Calculated properties

orthorhombic W3V5 (Cmmm, orthorhombic) | rMS-RPBEl | density of states within about 0.4 eV of the Fermi level: 1.137 states/eV per atom
orthorhombic ZnPt2Ti3 (Pmma, orthorhombic), Hf_Ti defect (next to 4 Pt, 4 Ti and 4 Zn), 1-in-12 replacement | HSE06 | density of states within about 0.4 eV of the Fermi level: 0.366 states/eV per atom | spin polarisation near the Fermi level: 16.76 %
orthorhombic Pt6MnMg5 (Immm, orthorhombic) | HSE06 | density of states within about 0.4 eV of the Fermi level: 0.189 states/eV per atom | spin polarisation near the Fermi level: -4.20 % | largest spin moment on one atom: 4.411 μB
BaMg2Ag4 (I4/mmm), Ca substituting for Mg, 1 in 8 | SG4 | density of states within about 0.4 eV of the Fermi level: 0.406 states/eV per atom
monoclinic Cu4Pd (C2/m, monoclinic), Au_Pd defect, 1-in-6 replacement | HSE06 | density of states within about 0.4 eV of the Fermi level: 0.236 states/eV per atom
monoclinic NbTi3C2N2 (Pm, monoclinic), W_Nb defect (next to 4 C and 2 N), 1-in-4 replacement | SCAN+rVV10 | density of states within about 0.4 eV of the Fermi level: 0.342 states/eV per atom
monoclinic Ni2WTiSi2 (P21/m, monoclinic), Mn_Ni defect (site 2 of 2), 1-in-8 replacement | v2-sregTM | density of states within about 0.4 eV of the Fermi level: 0.576 states/eV per atom
Zr2MoB6 (P6/mmm) | HSE06 | density of states within about 0.4 eV of the Fermi level: 0.246 states/eV per atom
Co2In3 (P-3m1), neutral In vacancy (11-fold site), 30-atom cell | HISS | density of states within about 0.4 eV of the Fermi level: 0.233 states/eV per atom | spin polarisation near the Fermi level: -22.83 % | largest spin moment on one atom: 1.941 μB
Y2HfN3 (P-3m1), neutral C interstitial, 24-atom cell | HSEsol | density of states within about 0.4 eV of the Fermi level: 0.134 states/eV per atom
monoclinic Nb7B6S (C2, monoclinic), intermediate pair | HSE06 | density of states within about 0.4 eV of the Fermi level: 0.315 states/eV per atom
trigonal Ni3Co10Ir (P3m1, trigonal) | LDA | density of states within about 0.4 eV of the Fermi level: 1.225 states/eV per atom | spin polarisation near the Fermi level: -33.05 % | largest spin moment on one atom: 1.616 μB
orthorhombic PdLaMg2 (Cmcm, orthorhombic), Pb_Mg defect, 1-in-12 replacement | HSE06 | density of states within about 0.4 eV of the Fermi level: 0.439 states/eV per atom
hexagonal NiY8 (P-62m, hexagonal), V_Y⁰ defect (13-fold site), supercell of 27 atoms | PBEsol | density of states within about 0.4 eV of the Fermi level: 1.297 states/eV per atom
hexagonal Al3Ni2Sc (P63/mmc, hexagonal), Al_Ni⁰ defect, supercell of 48 atoms | AM05 | density of states within about 0.4 eV of the Fermi level: 0.443 states/eV per atom
CoNi2Ga3 (P4/mmm) | PBEsol | density of states within about 0.4 eV of the Fermi level: 0.537 states/eV per atom